Calculated properties

r²SCAN+D3(BJ) gives Sn3SiS4Te4 (P1) a formation enthalpy of -0.33 eV per atom.

GGA-PBEsol gives Ga2AlInAs3Sb (Cm) a lowest zone-center optical phonon frequency (negative if imaginary) of 58.21 cm⁻¹.

DD-r²SCANH predicts that InAl2Te3 (C2/m) has a calculated electronic band gap of 2.19 eV.

HSE predicts that Co2Zn2Ge (P-3m1) (-2.4% uniaxial strain along [11-20]) has a density of states within about 0.2 eV of the Fermi energy of 0.381 states/eV per atom, a strain energy of 4.322 meV per atom and a longitudinal stress in uniaxial tension (+) or compression (−) of -3.986 GPa.